- distorted, bare (100) slab of cubic TaN, surface Ta atom (bonded to 5 N, and to Cl and Ta of the adsorbate; 0.5 Å below the adsorbate-free surface's top heavy atom; one of 2 alike) beside intact adsorbed TaCl5, at a coverage of 0.65/nm²: RPBE ΔSCF on r2SCAN+rVV10 geometries (remark: its lab check passed, but had no case like this; the thin slab distorts; the surface is metastable, as it has a lower form; the slab is probably too thin, so it may be 0.4 eV off) core-level Ta 4f7/2 binding-energy shift (relative to the substrate's own line) -0.19 eV